MgZnHgTe₃ (Imm2); SCAN; hole mass (harmonic mean over directions): 0.198 m_e
GeBi₂SeTe₃, isolated sheet; PBE; hole mass (harmonic mean over directions): 0.798 m_e
Ti₂N₂O (Cmc2₁), (010) biaxial strain, ε = -0.75%; PBEsol (remark: doubtful); hole mass (harmonic mean over directions): 1.878 m_e
PbSiP₂ (R3m); LDA (remark: doubtful: the gap is so narrow that the bands may be inverted); hole mass (harmonic mean over directions): 0.401 m_e
RbKNb2O6 (P4/mmm), +1.6% uniaxial strain along [001]; PBEsol (remark: doubtful); hole mass (harmonic mean over directions): 1.397 m_e
Sc₃Y₂Al₃N₈ (Cm), (010) biaxial strain, ε = -2.4%; GLLB-SC; hole mass (harmonic mean over directions): 0.623 m_e
Sc2Ge2S5 (P-3m1); LDA (VWN); hole mass (harmonic mean over directions): 0.607 m_e
ordered Sn₀.₅Si₀.₅O₂ (P2₁), +2.4% strain applied along the [100] axis; r2SCAN; hole mass (harmonic mean over directions): 4.474 m_e; energy relative to the unstrained cell: 0.484 meV/atom; uniaxial stress, positive in tension: 0.716 GPa
rhombohedral BiAlO₃, -1.2% strain applied along the [0001] axis; PW91; hole mass (harmonic mean over directions): 1.393 m_e
ordered Mg₀.₁₂₅Zn₀.₈₇₅O (Pm), (010) biaxial strain, ε = +0.8%; PBE; hole mass (harmonic mean over directions): 0.529 m_e; energy relative to the unstrained cell: 0.779 meV/atom; mean in-plane stress, positive in tension: 1.449 GPa
Pb2ZrSnO6 (I4/m); r2SCAN; hole mass (harmonic mean over directions): 0.861 m_e
LiCuIn2Se4 (I-4), -1% biaxial strain in the (001) plane; MS2; hole mass (harmonic mean over directions): 0.312 m_e
MgZnO2 (R3m), at 8 GPa; PBEsol; hole mass (harmonic mean over directions): 0.807 m_e
CdZnHf₄O₁₀ (Amm2), cell parameters taken from CdZnGe₄O₁₀; r2SCAN; hole mass (harmonic mean over directions): 1.394 m_e
Zr₃Si₃N₈ (R3); PBE; hole mass (harmonic mean over directions): 1.963 m_e
ordered MoS₀.₅Se₁.₅ (P3m1), +2.4% strain applied along the [0001] axis; LDA; hole mass (harmonic mean over directions): 1.320 m_e
InAu₇O₄ (C2/m), (100) biaxial strain, ε = +3%; PBE (remark: doubtful); hole mass (harmonic mean over directions): 2.043 m_e
ordered GaAs₀.₅P₀.₅ (P2₁/m); PBE; hole mass (harmonic mean over directions): 0.129 m_e
ZrHf3O8 (Cmmm); PBEsol; hole mass (harmonic mean over directions): 1.998 m_e
dizinc stannate (Zn₂SnO₄) (Pbam), (001) biaxial strain, ε = -0.5%; LAK (remark: doubtful); hole mass (harmonic mean over directions): 2.377 m_e
Ge₂ZrTiO₆ (I4mm); mBJ; hole mass (harmonic mean over directions): 0.850 m_e
cubic dimagnesium germanide; GLLB-SC; hole mass (harmonic mean over directions): 0.209 m_e; vs expt.: hole mass = 0.31 m_e (CaF2 type, two degenerate upper valence bands, single value)
tritin tetranitride (Sn₃N₄) (I4̄3d); r2SCAN (remark: doubtful); hole mass (harmonic mean over directions): 1.276 m_e
Zn3S2Te (P3m1); r2SCAN; hole mass (harmonic mean over directions): 0.294 m_e; shear modulus (Hill average): 30.97 GPa; Young's modulus (Hill average): 80.17 GPa; elastic constant C11: 113.0 GPa; elastic constant C12: 42.14 GPa
LuGaO3 (P63/mmc); LAK; hole mass (harmonic mean over directions): 1.211 m_e
BaSrZr₂O₆ (Fm3̄m), (001) biaxial strain, ε = -0.8%; LDA (remark: doubtful); hole mass (harmonic mean over directions): 1.188 m_e
Ge2SnSiO8 (Immm), -1.6% biaxial strain in the (010) plane; PBEsol; hole mass (harmonic mean over directions): 1.301 m_e; energy relative to the unstrained cell: 10.40 meV/atom; mean in-plane stress, positive in tension: -10.52 GPa
WMo₃S₃Se₅ (P3m1), under biaxial strain of +2.4% in the (0001) plane, other dimensions fixed; rev-vdW-DF2 (remark: doubtful: the gap is so narrow that the bands may be inverted); hole mass (harmonic mean over directions): 0.820 m_e
HfZr₂O₆ (C2), +2.4% [100] uniaxial strain, lateral dimensions fixed; PBE (remark: doubtful); hole mass (harmonic mean over directions): 2.204 m_e
BeS₂ (Cccm), (001) biaxial strain, ε = +4.5%; PBEsol; hole mass (harmonic mean over directions): 0.302 m_e; energy relative to the unstrained cell: 25.91 meV/atom; mean in-plane stress, positive in tension: 4.051 GPa
PbGeP₂ (R3m); r²SCAN+rVV10 (remark: doubtful: the gap is so narrow that the bands may be inverted); hole mass (harmonic mean over directions): 0.425 m_e
zirconium oxide (ZrO₂) (P4₂/nmc), external pressure of 7.5 GPa; PBE+SOC (remark: doubtful); hole mass (harmonic mean over directions): 1.090 m_e